Computed values

compound & space group & theory & remark & result & observed \\
\hline
MgZn4Se5 & R3m & PBE+D3 & - & heat of formation -0.76 eV/atom & - \\
Li4GeSiP4 & Amm2 & DFT-PBEsol & - & calculated band gap 0.00 eV & - \\
Tl3AsSe3 & R3m, no. 160 & DFT-PBE & - & calculated band gap 0.36 eV & band gap 1.3 eV \\
MnCo2Ni & P4mm, no. 99 & WC & doubtful: it includes the strain energy of another functional's geometry & heat of formation 0.06 eV/atom & - \\